First-principles data

BaSr2O3 (P-3m1), ion: Cu, by: interstitial, directions: 1 / a learned potential (on structures that it relaxed and DFT didn't) / E_m (Cu_i, lowest-barrier path, MLIP) 0.42 eV
MnSn(BO3)2 (R-3), ion: Cu, by: interstitial, directions: 1 / a learned potential (on structures that it relaxed and DFT didn't) / E_m (Cu_i, lowest-barrier path, MLIP) 0.161 eV
Zr6CN (P-31c), ion: Cu, by: interstitial, directions: 1 / a learned potential (on structures that it relaxed and DFT didn't) / E_m (Cu_i, lowest-barrier path, MLIP) 2.03 eV
inverse spinel nickel aluminate (Imma), ion: Cu, by: interstitial, directions: 1 / a learned potential (on structures that it relaxed and DFT didn't) / E_m (Cu_i, lowest-barrier path, MLIP) 0.944 eV
melilite-type Ba2CoSi2O7, ion: Cu, by: interstitial, directions: 1 / a learned potential (on structures that it relaxed and DFT didn't) / E_m (Cu_i, lowest-barrier path, MLIP) 0.517 eV
scheelite strontium tungstate (I41/a), ion: Cu, by: interstitial, directions: 1 / a learned potential (on structures that it relaxed and DFT didn't) / E_m (Cu_i, lowest-barrier path, MLIP) 0.936 eV
Ca2NiWO6 (P21/c), ion: Cu, by: interstitial, directions: 1 / a learned potential (on structures that it relaxed and DFT didn't) / E_m (Cu_i, lowest-barrier path, MLIP) 0.38 eV
Zn3Ni2Mn4O12 (C2/c), ion: Cu, by: interstitial, directions: 1 / a learned potential (on structures that it relaxed and DFT didn't) / E_m (Cu_i, lowest-barrier path, MLIP) 0.366 eV
orthorhombic YFeO3 (Pnma), ion: Cu, by: interstitial, directions: 1 / a learned potential (on structures that it relaxed and DFT didn't) / E_m (Cu_i, lowest-barrier path, MLIP) 0.565 eV
pyrochlore terbium stannate, ion: Cu, by: interstitial, directions: 1 / a learned potential (on structures that it relaxed and DFT didn't) / E_m (Cu_i, lowest-barrier path, MLIP) 1.578 eV